Simulation summary

| Formula | Symmetry | Functional | Remark | Result |
|---|---|---|---|---|
| Ca2CdPt2 | Immm, No. 71 | r2SCAN meta-GGA | not checked against measurements | square of the intraband plasma energy along the a axis 32.9 eV²; square of the intraband plasma energy along the b axis 27.0 eV²; squared Drude plasma frequency (ħω_p)² along c 18.0 eV² |
| α-WB | I41/amd | RPBE | not checked against measurements | square of the intraband plasma energy along the a axis 36.2 eV²; squared Drude plasma frequency (ħω_p)² along c 22.3 eV² |